Computed values

According to r2SCAN, La7Ni16 in I-42m has an electrical resistivity due to phonon scattering at 300 K along the least resistive direction of 161.65 μΩ-cm. At the r2SCAN level, monoclinic Sc₅GeSe₅ in #12 shows an electrical resistivity due to phonon scattering at 300 K along the least resistive direction of 25.44 μΩ-cm. At the PBEsol level, Ti4MoN4 in I4/m shows an electrical resistivity due to phonon scattering at 300 K along the least resistive direction of 20.74 μΩ-cm, a resistivity anisotropy ρ_max/ρ_min of 2.66, a resistivity due to phonon scattering at 77 K, calculated with Ziman's formula of 1.75 μΩ-cm, a phonon-limited TCR at 300 K of 0.458 % per K, an electron mean free time in the Drude model at 300 K of 12.7 fs and a plasma frequency (PBEsol) of 3.84 eV. According to PBEsol, monoclinic Sc₆N₅ in #12 has an electrical resistivity due to phonon scattering at 300 K along the least resistive direction of 15.12 μΩ-cm, a resistivity anisotropy ρ_max/ρ_min of 1.28, a resistivity due to phonon scattering at 77 K, calculated with Ziman's formula of 0.51 μΩ-cm, a phonon-limited TCR at 300 K of 0.519 % per K, an electron mean free time in the Drude model at 300 K of 29.0 fs and a plasma frequency (PBEsol) of 3.09 eV. According to PBEsol, orthorhombic Mn₂Co₃Al in #65 has an electrical resistivity due to phonon scattering at 300 K along the least resistive direction of 8.44 μΩ-cm. According to PBEsol, ThCr2Si2-type SmNi₂As₂ has an electrical resistivity due to phonon scattering at 300 K along the least resistive direction of 20.08 μΩ-cm, a resistivity anisotropy ρ_max/ρ_min of 1.74, a resistivity due to phonon scattering at 77 K, calculated with Ziman's formula of 5.83 μΩ-cm, a phonon-limited TCR at 300 K of 0.347 % per K, an electron mean free time in the Drude model at 300 K of 8.8 fs and a plasma frequency (PBEsol) of 4.45 eV. At the r2SCAN level, tetragonal Ti₄Ga₅Al in #83 (spin-orbit: if heavy) shows an electrical resistivity due to phonon scattering at 300 K along the least resistive direction of 22.70 μΩ-cm, a resistivity anisotropy ρ_max/ρ_min of 1.79, a phonon-limited resistivity at 77 K from the Ziman formula (r2SCAN, including any spin-orbit correction) of 2.97 μΩ-cm, a temperature coefficient of the phonon-limited resistivity at 300 K (r2SCAN, with any spin-orbit correction) of 0.385 % per K, a Drude relaxation time at 300 K (r2SCAN, with any spin-orbit correction) of 13.5 fs and a Drude plasma energy at the r2SCAN level, with any correction for the spin-orbit interaction of 3.69 eV. At the r2SCAN level, orthorhombic HfRh₂ in #62 shows an electrical resistivity due to phonon scattering at 300 K along the least resistive direction of 42.79 μΩ-cm, a resistivity anisotropy ρ_max/ρ_min of 1.67, a phonon contribution to the resistivity at 77 K (Ziman formula, r2SCAN meta-GGA) of 9.68 μΩ-cm, a r2SCAN phonon-limited TCR at 300 K of 0.354 % per K, an electron transport lifetime τ_tr at 300 K (Drude model, r2SCAN) of 15.2 fs and a Drude plasma frequency calculated with r2SCAN of 2.42 eV. At the r2SCAN level, monoclinic Mg₂Ag₅Cd₅ in #12 shows an electrical resistivity due to phonon scattering at 300 K along the least resistive direction of 5.28 μΩ-cm. At the PBEsol level, Co2MnSn in Fm-3m shows an electrical resistivity due to phonon scattering at 300 K along the least resistive direction of 8.07 μΩ-cm, a mean current spin polarization ⟨P⟩ (e-ph scattering only) of 75 %, an absolute value of the average spin polarisation of the phonon-limited current of 75 % and a max. current spin polarization P_max over all directions (e–ph scattering only) of 75 %. According to PBEsol, orthorhombic Ti₅ON₄ in #71 has an electrical resistivity due to phonon scattering at 300 K along the least resistive direction of 22.11 μΩ-cm, a resistivity anisotropy ρ_max/ρ_min of 1.17, a resistivity due to phonon scattering at 77 K, calculated with Ziman's formula of 2.32 μΩ-cm, a phonon-limited TCR at 300 K of 0.410 % per K, an electron mean free time in the Drude model at 300 K of 3.7 fs and a plasma frequency (PBEsol) of 7.37 eV. At the PBEsol level, AlB2-type NbB₂ in #191 shows an electrical resistivity due to phonon scattering at 300 K along the least resistive direction of 8.35 μΩ-cm, a resistivity anisotropy ρ_max/ρ_min of 1.04, a resistivity due to phonon scattering at 77 K, calculated with Ziman's formula of 0.71 μΩ-cm, a phonon-limited TCR at 300 K of 0.450 % per K, an electron mean free time in the Drude model at 300 K of 7.9 fs and a plasma frequency (PBEsol) of 8.53 eV. At the r2SCAN level, orthorhombic Y₂GeAs in #63 shows an electrical resistivity due to phonon scattering at 300 K along the least resistive direction of 37.48 μΩ-cm. According to r2SCAN, monoclinic Sc₅Se₈ in #12 has an electrical resistivity due to phonon scattering at 300 K along the least resistive direction of 60.84 μΩ-cm. At the PBEsol level, orthorhombic Hf₄GaC₂ in #63 shows an electrical resistivity due to phonon scattering at 300 K along the least resistive direction of 20.91 μΩ-cm, a resistivity anisotropy ρ_max/ρ_min of 2.57, a resistivity due to phonon scattering at 77 K, calculated with Ziman's formula of 4.53 μΩ-cm, a phonon-limited TCR at 300 K of 0.402 % per K, an electron mean free time in the Drude model at 300 K of 11.7 fs and a plasma frequency (PBEsol) of 3.63 eV. According to PBEsol, Hf2ZrC3 in P-3m1 has an electrical resistivity due to phonon scattering at 300 K along the least resistive direction of 14.44 μΩ-cm, a resistivity anisotropy ρ_max/ρ_min of 1.01, a resistivity due to phonon scattering at 77 K, calculated with Ziman's formula of 0.95 μΩ-cm, a phonon-limited TCR at 300 K of 0.515 % per K, an electron mean free time in the Drude model at 300 K of 29.1 fs and a plasma frequency (PBEsol) of 3.40 eV. At the PBEsol level, trigonal TiNb₂C₃ in #164 shows an electrical resistivity due to phonon scattering at 300 K along the least resistive direction of 16.73 μΩ-cm, a resistivity anisotropy ρ_max/ρ_min of 1.07, a resistivity due to phonon scattering at 77 K, calculated with Ziman's formula of 1.36 μΩ-cm, a phonon-limited TCR at 300 K of 0.455 % per K, an electron mean free time in the Drude model at 300 K of 7.3 fs and a plasma frequency (PBEsol) of 6.20 eV. According to r2SCAN, monoclinic HfTi₅C₅ in #12 has an electrical resistivity due to phonon scattering at 300 K along the least resistive direction of 23.90 μΩ-cm. According to r2SCAN, Sc3P2 in Pnma has an electrical resistivity due to phonon scattering at 300 K along the least resistive direction of 34.31 μΩ-cm. According to r2SCAN, YZr2N3 in P-3m1 has an electrical resistivity due to phonon scattering at 300 K along the least resistive direction of 17.96 μΩ-cm. At the r2SCAN level, MoAlSi in P3212 shows an electrical resistivity due to phonon scattering at 300 K along the least resistive direction of 28.45 μΩ-cm. At the PBEsol level, tetragonal La₅As₄S in #87 shows an electrical resistivity due to phonon scattering at 300 K along the least resistive direction of 27.02 μΩ-cm, a resistivity anisotropy ρ_max/ρ_min of 1.05, a resistivity due to phonon scattering at 77 K, calculated with Ziman's formula of 4.31 μΩ-cm, a phonon-limited TCR at 300 K of 0.360 % per K, an electron mean free time in the Drude model at 300 K of 20.0 fs and a plasma frequency (PBEsol) of 2.96 eV. At the r2SCAN level, TiP-type ZrAs in P63/mmc shows an electrical resistivity due to phonon scattering at 300 K along the least resistive direction of 32.29 μΩ-cm. At the PBEsol level, rhombohedral CaY in #166 shows an electrical resistivity due to phonon scattering at 300 K along the least resistive direction of 74.39 μΩ-cm, a resistivity anisotropy ρ_max/ρ_min of 3.20, a resistivity due to phonon scattering at 77 K, calculated with Ziman's formula of 19.39 μΩ-cm, a phonon-limited TCR at 300 K of 0.346 % per K, an electron mean free time in the Drude model at 300 K of 12.5 fs and a plasma frequency (PBEsol) of 2.01 eV.